Computed values

cyclic surface species cyclo[CH(SiI2)CHCHCHCH] on the mixed nickel/silicon-terminated NiSi(111) face
functional: rev-vdW-DF2
shortest bond from adsorbate I to surface Si: 2.80 Å
shortest bond from adsorbate Si to surface Ni: 2.19 Å
shortest bond from adsorbate C to surface Si: 1.91 Å
longest I-Si bond length within the adsorbate: 2.66 Å
Si-C bond length within the adsorbate: 1.90 Å
longest C-C bond length within the adsorbate: 1.58 Å

I* on Si-terminated C54-TiSi2(111) (Si precoverage 8.8 nm⁻²), surface cell area 1.36 nm²
functional: rev-vdW-DF2
shortest bond from adsorbate I to surface Si: 2.49 Å